Formula; Case; Theory; Closest C(ads)–Rh(surf) contact [Å]; d(C–H) in the adsorbate [Å]
CH3 adsorbed on Rh(111) precovered with 2.5 Me-amd per nm²; 1.57 nm² cell, Me-amd: N,N'-dimethylacetamidinate; rev-vdW-DF2; 2.26; 1.12